Computed values

Compound; Space group; System; Theory; Remark; Result
interstitial O2 molecule in a-InZnO with In:Zn = 5:1; -; mean over sites beside voids; HISS; "a learned potential made the glass; not checked against measurements, and a related check on crystals missed"; effective correlation energy U_eff 0.55 eV
4H-silicon carbide; P6_3mc, no. 186; N(i), N↑ − N↓ equivalent to 1 μB at q = 0 and 0 μB at q = -1, higher-lying local minimum at q = -1; DD-r2SCAN; -; "mass-weighted structural difference ΔQ = (Σ m_i ΔR_i²)^½ between charge states 0 and -1 2.16 amu^½ Å; largest single-atom relaxation between charge states 0 and -1 0.38 Å"
a-Ta2O5 with a surface OH coverage of 4.7 per nm²; -; "bis(ethylcyclopentadienyl)ruthenium adsorbed on a full inhibitor layer of (dimethylamino)trimethylsilane (bound by SiMe3(NMe2) + H* → SiC3H9* + C2H7N; 3.9 per nm²), less one molecule per cell,, 1.27 nm² periodic slab, gas held at 10 Pa"; transition-state theory on rev-vdW-DF2//r2SCAN+rVV10; "not checked against measurements; crowded by its periodic images; one patch of a glass that a learned potential made; the slab has a lower form; with estimated vibrations"; log10 of the equilibrium fractional coverage by the intact molecule at 250 °C, ignoring reactions -8.4
gas-phase dissociative ionization e⁻ + Al(vinyl) → Al + C2H3⁺ + 2 e⁻; -; -; r2SCAN-D4//ωB97X-D3(BJ); not checked against measurements; 0 K thermochemical threshold energy 11.91 eV
SiH2I2 surface species on an WSi2(112) slab (tetragonal, Si-terminated); -; -; optB88-vdW//rev-vdW-DF2; the same calculation in rev-vdW-DF2 missed its lab check on binding energies; "harmonic-oscillator adsorption free energy at 10 Pa, 200 °C 0.59 eV; harmonic-oscillator adsorption free energy at 10 Pa, 300 °C 0.84 eV; harmonic-oscillator adsorption free energy at 10 Pa, 400 °C 1.09 eV"
O vacancy in a stack of amorphous HfO2 and amorphous SiO2 between TiN(001) electrodes with 1.7 more O per nm²; -; 4.1 Å from the electrode's outer plane at interface 2 (with the amorphous SiO2), in the amorphous SiO2, at a site bonded to 2 Si, 8.6×10¹³ per cm²; LAK; "one site in one model; not checked against measurements"; "formation energy at the metal gate Fermi level, chemical potential from O2 molecules 5.69 eV; oxygen scavenging energy of this site, with the O ending as an interstitial in the electrode interior (negative = favorable) 7.43 eV; ΔE(O at this site + existing V_N in electrode → O on the N site), negative if downhill 1.21 eV; segregation energy of this site's O to the nearer interface (negative = segregation favored) 2.93 eV"
cleavage of the Zn–O bond of the Zn(OH)(H2O)2–OZn(OH)(H2O)2 cluster by NH3 in aqueous solution (model of In, Ga, Zn or Sn oxide, e.g. IGZO or ITO); -; explicit solvation by 3 further H2O, 1 mol dm⁻³ etchant, mechanism in which the metal first coordinates the new ligand; ωB97M-V/SMD//B3LYP-D4; "this method missed its lab check; the change with temperature is unreliable; the metal has fewer neighbors than in many solids, so may react far more easily than its film; the metal may hold too few waters; ωB97M-V's barriers on metals are below measured ones; forms with a further bridge, which can be much lower, were left out"; "Gibbs free energy of activation ΔG‡ at 80 °C for the greatest climb from the reactants or any previously reached minimum 36.0 kJ/mol; log10 of the per-bond transition state theory rate in s⁻¹ at 80 °C in 1 M etchant 7.5"
2H-aluminum nitride; -; Si(Al), charge +1, atom: Al with 4 N at 1.87 to 1.95 Å, 3.1 Å from the defect; DFT-r2SCAN; -; "net Bader charge on Al in the ground state 2.40 e; Al Bader charge variation ΔQ with respect to the perfect lattice 0.00 e"
pseudomorphic rhodium on palladium (110); -; -; r2SCAN+rVV10; -; ε_∥ vs. own fcc (110) (+ tensile, − compressive) 2.7 %
a-SiO2 with a surface OH coverage of 4.1 per nm²; -; "reaction O-H* + MoF6 → O-MoF5* + HF at a full inhibitor layer of ethanol (bound by EtOH + OH* → C2H5O* + H2O; 3.4 per nm²), 1.45 nm² periodic slab, gas held at 10 Pa"; transition-state theory on optB88-vdW//r2SCAN+rVV10; "not checked against measurements; one patch of a glass that a learned potential made; the slab has a lower form; with estimated vibrations"; log10 of the surface reaction rate constant relative to the adsorbed state, k in s⁻¹, T = 400 °C -0.3
an isolated pair of neutral Na and Pd atoms; -; lowest electronic state found, spin-unrestricted; scalar-relativistic PBE0; unlike r2SCAN's; difference between the numbers of majority- and minority-spin electrons at 0.6 Å 3
SiCl2I bound to the Si-terminated (210) face of TiSi (unit cell with b < c < a); -; -; optB88-vdW//rev-vdW-DF2; "the same calculation in rev-vdW-DF2 missed its lab check; some starts fell apart, so it may be short-lived"; reaction energy of formation from gaseous HCl, SiH4, HI and H2 -4.26 eV
an O dangling bond (backed by one Si) with Cl in place of the O near the interface of SiO2 on Si(001) (model 3); -; 5.4 Å into the amorphous SiO2 from interface 1; HISS; "one site in one model; shallow levels aren't counted"; thermodynamically stable charge state across the entire band gap of Si 0.00 e
junction of two Si-terminated CaF2-type NiSi2(111) electrodes separated by a layer of F with an areal density of 8 atoms nm⁻²; -; layers listed bottom-up, with close-packed rows aligned and the two leads in twin orientation; PBEsol + Landauer transport; "the same calculation in r2SCAN missed its lab check on sharp joins of pure metals; an idealized interface; a lower structure may exist"; "ASR (area-specific resistance) 10.8 fΩ m²; 1 − T̄ (T̄ = mean electron transmission probability) 86.8 %; Landauer–Büttiker conductance per unit area 0.08072 ×10¹⁵ S/m²"
Nb4CoP; P4/mcc, no. 124; r2SCAN-optimized geometry; r2SCAN+SOC + Boltzmann transport with a constant relaxation time; "the same calculation in r2SCAN missed its lab check on Hall coefficients for a constant mean free path; the mean Hall coefficient's sign depends on the scattering that is assumed"; "initial slope dρ_H/dB of the ordinary Hall resistivity for B ∥ a at 295 K (negative if electron-like) -8.19 ×10⁻¹⁰ m³/C; R_H (ordinary, B → 0, B ∥ c, T = 295 K, negative if electron-like) -1.29 ×10⁻¹⁰ m³/C; ordinary Hall coefficient R_0 in the weak-field limit at 295 K, averaged over directions (negative for electron-like carriers) -5.89 ×10⁻¹⁰ m³/C"
amorphous In-Ga-Zn oxide (In:Ga:Zn = 4:2:3); -; In atom (bonded to 6 O at 2.06 to 2.57 Å), defect-free, quenched sample 5; HSE06 on r2SCAN geometries; "such values missed their lab check, which had only other elements; a learned potential made the glass"; ¹¹⁵In quadrupolar coupling constant C_Q -200 MHz
wurtzite GaN with Sc on 41.7% of the cation sites, with the dopants filling adjacent basal planes in turn; -; stress-free, Ga28Sc20N48 cell, single domain; DFT (LDA); not checked against measurements; "piezoelectric tensor component e33 1.15 C/m2; piezoelectric tensor component e31 -0.40 C/m2; piezoelectric tensor component e15 -0.35 C/m2; effective piezoelectric stress coefficient e31,f of a clamped film -0.95 C/m2"
pristine C54-TiSi2(001); -; "reaction HfCl4 → HfCl3* + Cl* at a full inhibitor layer of aniline (bound by aniline → C6H6N* + H*; 4.5 per nm²), 1.57 nm² periodic slab, gas held at 10 Pa"; transition-state theory on rev-vdW-DF2//r2SCAN+rVV10; "not checked against measurements; from a constrained structure, not a true saddle; the inhibitors move aside, over an unknown barrier; the product can fall back, so it assumes a further step that takes 1 s; the slab has a lower form; the top may be a constrained point on the way into the layer; with estimated vibrations"; "common logarithm of the net per-site reaction rate in s⁻¹ at 150 °C, competition from other reactions ignored -32.9; common logarithm of the net per-site reaction rate in s⁻¹ at 250 °C, competition from other reactions ignored -29.3; common logarithm of the net per-site reaction rate in s⁻¹ at 350 °C, competition from other reactions ignored -26.8"
disordered RuO2 layer on Ru(0001), with 3.8 OH per nm² (a model of ruthenium's native oxide); -; reaction O-H* + SiMe3(NMe2) → O-SiMe3* + HNMe2 (SiMe3(NMe2) = (dimethylamino)trimethylsilane), 1.57 nm² cell, gas at 10 Pa; transition-state theory on optB88-vdW//r2SCAN+rVV10; "r2SCAN+rVV10 missed its lab check on sticking probabilities; a structure isn't fully relaxed; its electronic state is in doubt; one patch of a glass that a learned potential made; other bonds change too; with estimated vibrations"; "log10 of the backward rate constant (s⁻¹) at 250 °C -2.4; lg of the reactive collision probability at the surface at 250 °C -0.7"
NH2/NH-terminated amorphous Si3N4 (4.3 NH2/nm², 4.3 NH/nm²); -; reaction NH2* + OctPO3H2 → C8H18O3P* + NH3 (OctPO3H2 = octylphosphonic acid), 2.33 nm² periodic slab, gas held at 10 Pa; transition-state theory on HSE06-D3(BJ)//r2SCAN+rVV10; "r2SCAN+rVV10 missed its lab check on sticking probabilities; its edge-sharing tetrahedra may be unusually reactive; one patch of a glass that a learned potential made; other bonds change too; the slab has a lower form; with estimated vibrations"; "common logarithm of the net per-site reaction rate in s⁻¹ at 150 °C, competition from other reactions ignored 3.8; common logarithm of the net per-site reaction rate in s⁻¹ at 250 °C, competition from other reactions ignored 4.2; common logarithm of the net per-site reaction rate in s⁻¹ at 350 °C, competition from other reactions ignored 4.2; common logarithm of the net per-site reaction rate in s⁻¹ at 450 °C, competition from other reactions ignored 4.0"
CH2 on fluorinated alpha-Al2O3(0001) with 15.3 bridge-bonded F per nm²; -; coverage 0.73 per nm², reacted: CH2F (with F from the surface, on Al); rev-vdW-DF2//r2SCAN+rVV10; "not checked against measurements; other products may be lower"; reactive chemisorption energy, gas-phase reference (negative = exothermic) -0.72 eV
O-doped Σ11 (113)[1-10] symmetric tilt grain boundary in fcc Rh; -; 0.84 nm² per solute atom; DFT-r2SCAN; only its sign was checked against measurements; "Rice-Wang change in work of separation per solute atom, solute at its most stable site on either fracture surface (negative if embrittling) -2.71 eV; change in the Griffith work of interfacial separation due to the solute (most stable site on either fracture surface) -0.52 J m-2"
gas-phase reaction GeCl3(NiPr2) → GeCl3 + NiPr2; -; -; a collision-limit estimate on r2SCAN-D4//PBE0-D3(BJ); not checked against measurements; "upper-limit estimate of log10(k_∞ / s⁻¹) at T = 200 °C -8.4; upper-limit estimate of log10(k_∞ / s⁻¹) at T = 300 °C -3.4; upper-limit estimate of log10(k_∞ / s⁻¹) at T = 400 °C 0.1"
reaction MoBr* + H* → Mo* + HBr* on Mo/N-terminated β-Mo2N(001); -; -; optB88-vdW//rev-vdW-DF2; this method puts whole depositions too far uphill; energy of reaction with all species adsorbed separately 2.36 eV
low-density non-crystalline InGaZnO4 (mass density 5.24 g/cm³); -; "H atom (neighbours Zn at 1.79 Å (which has 3 O), In at 1.86 Å (5 O); nearest O at 2.60 and 2.64 Å) at interstitial H (charge -1; as H on metal; nearest metals Zn at 1.8 Å, In at 1.9 Å, In at 2.8 Å, Ga at 2.8 Å and In at 3.1 Å)"; DFT-r2SCAN; "such values missed their lab check, which had only other elements; a learned potential made the glass; usually not the lowest form at this charge"; "²H QCC (C_Q) 0.053 MHz; asymmetry parameter η of the electric field gradient tensor 0.18"
amorphous Si40O40N18C10H14 cell representing SiOCN with 11 at.% H; -; one Xe atom, at the bottleneck in one glass model, encircled by 9 Si, 2 C, 4 N and 3 O atoms, centred 1.67 Å from the closest atom of the undistorted host, tightest contact 2.48 Å from guest Xe to host H; transition-state theory on r2SCAN+rVV10; "not checked against measurements; the glass is a bond-switching model; uncertain by an order of magnitude or more; a real film may be far more permeable"; "log10 of that cell's dilute-gas permeability in mol/(m s Pa) at 200 °C -42.3; log10 of that cell's dilute-gas permeability in mol/(m s Pa) at 400 °C -34.0"
model native oxide of Mo: a-MoO3, 4.1 OH nm⁻²; -; "reaction hexyne → C6H10* (in which its C bonds to the surface's O; hexyne = 3-hexyne), 1.46 nm² supercell"; r2SCAN+rVV10; "this method missed its lab check on barriers; one patch of a glass that a learned potential made; the path was followed in a higher electronic state"; "energy barrier with respect to the adsorbed state 1.14 eV; TS energy relative to separated reactants 0.55 eV"
gaseous MgS; -; name: magnesium monosulfide; ωB97X-D3(BJ); -; "Hirshfeld charge of the magnesium atom 0.60 e; Hirshfeld charge of the sulfur atom -0.60 e"
polar orthorhombic (Pca21) ZrO2 with Dy on 6.25% of the cation sites and compensating vacancies on 1.56% of the O sites; -; stress-free, one quasi-random Zr30Dy2O63 cell; DFT-HSE06; "not checked against measurements; 4f levels left out"; computed E_g (counting any defect levels) 4.9 eV
In-Zn-O in the amorphous phase (In:Zn at. ratio 2:1); -; "O atom (bonded to 4 In; 2.44 Å from the defect) at an O vacancy holding two H (charge 0; as two H on metals; the missing O was bonded to 4 In; nearest metals In at 2.1 Å, In at 2.2 Å, In at 2.7 Å, In at 3.0 Å and In at 3.5 Å)"; DFT-r2SCAN; "not checked against measurements; a learned potential made the glass; the structure isn't a minimum in HSE06; with the core hole its sign may differ"; "O 1s binding energy shift in the initial-state approximation, relative to the O mean in the pristine film 0.80 eV; ΔE_B(O 1s, initial state) with respect to the same site in the defect-free cell 0.56 eV"
penetration of atomic boron into the silicon-terminated (112) surface of tetragonal-phase MoSi2; -; B areal density 1.2 nm⁻², from the energetically preferred site in the top 2.15 Å to that 2.15–4.3 Å below the surface; rev-vdW-DF2 + harmonic transition-state theory; "not checked against measurements; a lower route may have been missed"; "log10 k (k in s⁻¹) at 200 °C -2.9; log10 k (k in s⁻¹) at 300 °C -0.1; log10 k (k in s⁻¹) at 400 °C 1.8"
one Sc atom on free-standing monolayer GaS with one S vacancy in the upper face; -; where it lands from above, in a periodic sheet of 63 atoms; r2SCAN+rVV10; -; "HOMO level, with the atom-side vacuum level as zero -4.77 eV; lowest unoccupied level relative to vacuum on the atom side -3.84 eV"